First-principles data

With DFT-r2SCAN, we obtain for a pair of substitutional Ti and S atoms on the Mo sublattice of molybdenum (Mo) (Im-3m, cubic) (108 sites, pair separation 2.47 Å, site-to-site distance 2.73 Å, zero shared host neighbours) (remark: this method missed its lab check on indium's pairs in Cu and Ag) a binding energy (positive for attraction) of -0.022 eV.